Ra(NO3)2 (radium nitrate) (P-1) by r2SCAN+rVV10 => mean atomic volume 14.7 A^3/atom
Al3Fe5MnW2Ti (I-4m2), (106)-oriented surface, spin-paired calculation by r2SCAN (remark: may be polar) => specific surface energy 3.70 J m⁻²
VNbO5 (Pnma), (010)-oriented surface by r2SCAN+rVV10 => VBM depth below vacuum 8.29 eV
KY3Te4 (R-3m), (01-15) surface by r2SCAN+rVV10 => work function φ 2.87 eV
Sr2BeSb2 (Pnma), (011) surface by r2SCAN+rVV10 => specific surface energy 0.64 J m⁻²
CaTiSiO5 (C2/c) by HSE06 => calculated band gap 4.73 eV
Tl4PbCdV6O24 (C2/m), element: O, face: (1 0 1) by r2SCAN+U => formation energy of a surface O vacancy 0.25 eV
CuNdS2 (P21/c) by r2SCAN => crystal density 5.66 g/cm^3, energy above the convex hull of competing phases -35 meV per atom
CoY (Pnma) by r2SCAN => incompressibility 67 GPa
PtBa2 (P-3m1) by r2SCAN+rVV10 => formation energy from the elements -0.67 eV/atom
V3Zr2KO12 (R-3c) by HSE06 => calculated smallest direct band-gap energy Eg,dir 4.54 eV
GaGe2Bi (I-42d) by HSE06 with spin-orbit coupling => calculated band gap 0.00 eV
Be2GaGeSiN5 (Cmc21) by r2SCAN => mean atomic volume 9.3 A^3/atom
CrGaSe3 (P31c) by HSE06 => calculated band gap 1.65 eV
AgReO4 (silver(I) perrhenate) (I41/a) by r2SCAN+rVV10 => magnetization M 0.00 μB/atom
InMg2AgS4 (Cm), (010)-oriented surface by r2SCAN => VBM depth below vacuum 5.83 eV
IrRu2Pt2CuO12 (Cmmm) by r2SCAN => formation energy from the elements -0.86 eV/atom
AlLaSrGeO6 (P4mm) by PBEsol => incompressibility 190 GPa
AlGa4BeIr6 (P4mm), (112)-oriented surface by r2SCAN => specific surface energy 1.82 J m⁻²
Mn5Ge4O18 (C2/m) by r2SCAN => ⟨γ⟩_Wulff 0.74 J m⁻², surface area fraction of the dominant form on the equilibrium crystal shape 40 %, particle flatness (Wulff model) 1.12, elongation of the equilibrium morphology 2.03, sphericity (Wulff construction) 0.80, formation energy at a particle size of 5 nm -1.794 eV/atom
Pt2Ni (P-3m1), (0001)-oriented surface, slab: large by r2SCAN => r²SCAN adsorption energy of H -0.07 eV, OOH adsorption energy using the regularized-restored SCAN (r²SCAN) functional 4.21 eV, r2SCAN adsorption energy of H relative to that of OOH -4.27 eV
Y4LaSrO8 (Pmn21) by r2SCAN => crystal density 5.77 g/cm^3, energy above the convex hull of competing phases 52 meV per atom, cohesive energy per atom 6.80 eV/atom, electronic DOS g(EF) 0.11 per eV per atom
Si4B4O7N4H2 (P-1) by DD-r2SCANH => excess of the smallest direct bandgap over the fundamental bandgap at the DD-r2SCANH level 0.49 eV
TiMgCu2O4 (C2/c) by r2SCAN => crystal density 4.84 g/cm^3, energy above the convex hull of competing phases 16 meV per atom, cohesive energy per atom 5.40 eV/atom
Mg3MnB8F32 (P2/m) by r2SCAN+rVV10 => formation energy from the elements -3.24 eV/atom
SrMnSi (P4/nmm) by HSE06 => calculated smallest direct band-gap energy Eg,dir 0.17 eV
Hf11PdO24 (P1) by r2SCAN => formation energy from the elements -3.50 eV/atom
Y4N2Te3 (C2/m) by r2SCAN => G 30 GPa, Young's modulus 76 GPa
CaCsSiTe3 (P-31m) by r2SCAN+rVV10 => crystal density 4.14 g/cm^3, energy above the convex hull of competing phases 1 meV per atom, cohesive energy per atom 3.64 eV/atom
Sm18Si4As17 (R-3m), (0001) surface by PET-MAD, on structures that it relaxed and DFT didn't (remark: on (0001), nearest to Si) => activation energy for dissociative chemisorption of H2O(g) (ML potential energies and geometries) 0.36 eV, dissociation barrier of adsorbed H2O (MLIP, on MLIP-relaxed structures) 0.60 eV, H2O dissociation TS energy from a machine-learning potential on structures it optimized 0.36 eV
Mg3Y6O2N2Se6F2 (P-1), (112)-oriented surface by r2SCAN => r2SCAN molecular adsorption energy of H2 -0.14 eV
Sr2La5O3N4 (I4/mmm) by r2SCAN+rVV10 => G 67 GPa, Young's modulus 170 GPa